Calculated properties

uncovered (0001) face of ruthenium, band of the Ru-O stretch of O bonded to C and Ru (2 modes per cell) at the reacting site after the step W(CO)6 → W(CO)5* + CO*, slab model with a cell area of 1.0 nm² / r²SCAN+rVV10 (remark: such values missed their lab check in r2SCAN+rVV10; the product may have lower forms) / lowest harmonic frequency in the band 307 cm-1 / highest harmonic frequency in the band 324 cm-1
a-In–Ga–Zn–O with cation ratio In:Ga:Zn = 2:1:3, In atom (bonded to 5 O; to 6 O without the defect; 2.60 Å from the defect) at an O vacancy holding one H (charge -1; as H on metal; the missing O was bonded to 3 In; nearest metals In at 2.1 Å, In at 2.6 Å, In at 2.6 Å, Ga at 2.6 Å and Ga at 3.1 Å) / DFT (r2SCAN) (remark: not checked against measurements; a learned potential made the glass; the structure isn't a minimum in HSE06; it may ionize in a larger cell; metals trap two of the electrons, and in HSE06 such forms are almost never as stable as charge +1; without the cell's charged background, about 0.2 eV higher per unit of positive charge; with the core hole its sign may differ) / initial-state In 1s binding energy relative to the average for indium in the defect-free film -0.01 eV / ΔE$_{B}$(In 1s, initial state) with respect to the same site in the defect-free cell 0.14 eV